First-principles data

According to r²SCAN, tetragonal Ir$_5$Zn$_2$B$_2$As in #127 has a volume of 12.8 Å³ per atom.
According to r2SCAN+rVV10, Ba2ZnGeSi2 in Imm2 has a formation energy of -0.55 eV per atom.
At the LDA level, cesium magnesium bromide in P63/mmc, #194 shows a magnetic moment of 0.00 μB per atom.
At the r2SCAN+rVV10 level, tetragonal TlAlSe$_2$ in #140 shows a density of 6.25 g/cm³, an energy above competing phases of -71 meV/atom and a cohesive energy of 3.75 eV/atom.
According to r²SCAN, orthorhombic Cs$_6$W$_2$MoO$_{12}$ in #70 has a density of 4.58 g/cm³, an energy above competing phases of 16 meV/atom and a cohesive energy of 5.18 eV/atom.
According to r²SCAN, tetragonal HfRe$_2$O$_9$ in #115 has a density of 5.52 g/cm³, an energy above competing phases of 23 meV/atom and a cohesive energy of 6.08 eV/atom.
At the r²SCAN level, rhombohedral Pb$_2$DySbO$_6$ in #146 shows a density of 9.05 g/cm³ and an energy above competing phases of 18 meV/atom.
According to HSE06, on the structure from r2SCAN, of the electrons alone, at long wavelengths, monoclinic LiC$_2$O$_2$ in #12 has a birefringence in HSE06 of 0.314 and a refractive index in HSE06 of 1.653.